## copper-doped CdTe (F-43m) with a dopant concentration of 9.0×10²⁰ atoms/cm³ (6.25% of the cadmium replaced), regular array of uncharged dopant atoms, r2SCAN+rVV10-optimized cell of the undoped host, spin-orbit effects omitted
HSE06 on r2SCAN geometries results
remark: not checked against measurements
shift on doping of the lowest level into which the valence band edge splits (minority spin): -0.546 eV
spectral weight of the lowest level into which the valence band edge splits (minority spin): 8 %
shift on doping of the second-lowest level into which the valence band edge splits (minority spin): 0.236 eV
spectral weight of the second-lowest level into which the valence band edge splits (minority spin): 89 %